Simulation summary

## AgY$_2$Se [No. 63], (001) slab, 8.3 Å film
HSE06 results
density of states within about 0.2 eV of the Fermi level: 0.537 states/eV per atom

## In$_4$AuPd [No. 123], (101) slab, 7.4 Å film
PBEsol results
density of states within about 0.2 eV of the Fermi level: 0.407 states/eV per atom

## In$_3$Mg$_2$Ca$_3$ [No. 71]
mBEEF results
density of states within about 0.2 eV of the Fermi level: 0.407 states/eV per atom

## Pt$_5$W [No. 65], (100) slab, 5.8 Å film
WC results
density of states within about 0.2 eV of the Fermi level: 1.037 states/eV per atom

## Au$_3$Pt [No. 123], (110) slab, 6.1 Å film
TM results
density of states within about 0.2 eV of the Fermi level: 0.452 states/eV per atom

## HfSc$_4$Mg$_3$ [No. 123], (110) slab, 4.5 Å film
optB88-vdW results
density of states within about 0.2 eV of the Fermi level: 1.253 states/eV per atom

## Cr$_2$WTa [No. 225], (110) slab, 4.3 Å film
rev-vdW-DF2 results
density of states within about 0.2 eV of the Fermi level: 1.330 states/eV per atom

## Ga$_2$PdPtCa [No. 129], (100) slab, 4.1 Å film
HSE06 results
density of states within about 0.2 eV of the Fermi level: 0.362 states/eV per atom

## In$_2$Au$_4$Sb [No. 166]
HSE06 results
density of states within about 0.2 eV of the Fermi level: 0.338 states/eV per atom

## B19 PtTi, (110) slab, 5.9 Å film
r2SCAN results
density of states within about 0.2 eV of the Fermi level: 0.904 states/eV per atom

## TiMg [No. 129], (101) slab, 16.4 Å film
rVV10 results
density of states within about 0.2 eV of the Fermi level: 0.826 states/eV per atom

## Pt$_8$Ti, (100) slab, about 8 Å thick, with Ni for the outermost Pt
PBEsol results
density of states within about 0.2 eV of the Fermi level: 1.381 states/eV per atom
spin polarisation near the Fermi level: -41.01 %
largest spin moment on one atom: 0.648 μB

## Au$_2$InSb [No. 166], (11$\bar{2}$0) slab, 10.4 Å film
HISS results
remark: doubtful: the cell's symmetry or starting geometry may have kept it from a lower structure
density of states within about 0.2 eV of the Fermi level: 0.418 states/eV per atom

## AgAuMg$_2$Ba [No. 107], (100) slab, 6.7 Å film
PBEsol results
density of states within about 0.2 eV of the Fermi level: 0.512 states/eV per atom

## ZnHf$_2$C [No. 166], (11$\bar{2}$0) slab, 4.9 Å film
LDA results
density of states within about 0.2 eV of the Fermi level: 0.955 states/eV per atom

## SnInY$_4$C$_2$ [No. 187], (11$\bar{2}$0) slab, 5.4 Å film
r2SCAN results
density of states within about 0.2 eV of the Fermi level: 0.304 states/eV per atom